Calculated properties

When ordered InP0.2As0.8 (I-4m2) is calculated with DFT (LDA), the volume is 27 Å³ per atom. When Mg2Sc2N2SO (I4/mmm) is calculated with PBEsol+D3(BJ)-ATM, the volume is 12 Å³ per atom. When Hg6SSe5 (P3m1) is calculated with AM05, the volume is 29 Å³ per atom. When TiZr2N (Immm) is calculated with PET-MAD-S 1.6 (machine-learned potential), the volume is 17 Å³ per atom.